{"compound": "β-tin", "method": "PW91", "electronic density of states near the Fermi level (within about 0.2 eV) [states/eV per atom]": 0.501, "average electron speed at the Fermi level [10⁵ m/s]": 12.39, "direction-averaged Drude plasma frequency [eV]": 8.879, "ħω_p,ab [eV]": 9.205, "bare c-axis plasma frequency ωp,c [eV]": 8.188, "ρ0λ averaged over transport directions [10⁻¹⁶ Ω m²]": 8.445}